| crystal | system | theory | remark | shortest bond from adsorbate F to surface Ga [Å] | shortest bond from adsorbate H to surface F [Å] | shortest hydrogen bond (F-H···F, from the adsorbate's H to the acceptor) [Å] | largest change in F-H bond length on adsorption [Å] |
|---|---|---|---|---|---|---|---|
| HF adsorbed on GaN(0001), with three F for every four top Ga atoms | coverage 0.95 per nm², intact | r2SCAN+rVV10 | partly dissociated, with a bond stretched by over 18%; the slab has an unscreened polarization field; a bond of the surface opens | 1.89 | 1.17 | 1.17 | 0.210 |